Hf2Zr4CoSn2 (Amm2, No. 38) by r2SCAN meta-GGA -> elastic-constant Debye temperature T_D 316.6 K
CaMg5As4 (P-3m1) by DFT (PBEsol) -> elastic-constant Debye temperature T_D 351.8 K